GLLB-SC gives ScGeBi3Se7 (P3m1) a hole conductivity effective mass (directional harmonic mean) of 0.513 m_0. WC predicts that YSc2In2N5 (R3m) (+3% (0001) biaxial strain, out-of-plane dimension fixed) has a hole conductivity effective mass (directional harmonic mean) of 0.575 m_0. WC gives YGaAl2N4 (P3m1) a hole conductivity effective mass (directional harmonic mean) of 0.853 m_0. GGA-PBEsol gives La3TaO7 (C2221) a hole conductivity effective mass (directional harmonic mean) of 1.832 m_0. LDA gives BiSbO4 (Cmmm) (+1.6% (001) biaxial strain, out-of-plane dimension fixed) a hole conductivity effective mass (directional harmonic mean) of 0.695 m_0, a strain energy per atom of 7.271 meV per atom and a direction-averaged in-plane stress σip (positive for tension) of 4.906 GPa. r2SCAN+D3(BJ) gives InGaN2 (Cm) (-4.5% uniaxial strain along [001], other dimensions held) a hole conductivity effective mass (directional harmonic mean) of 0.303 m_0. RPBE predicts that In2Al2P3As (R3m) has a hole conductivity effective mass (directional harmonic mean) of 0.233 m_0. GGA-PBEsol gives Cd2Zn2S3Se (P3m1) a hole conductivity effective mass (directional harmonic mean) of 0.324 m_0.